First-principles data

Formula, Symmetry, Case, Functional, Remark, N(E) within ~0.2 eV of E_F [states/eV per atom]
Re2SSe3, P3m1, -, PBE+D3(BJ), -, 0.717
AlB3N2As2, Pmm2, same cell size and shape as AlB3N2P2, rVV10, doubtful: this method may have relaxed the cell to another structure than the given one, 0.283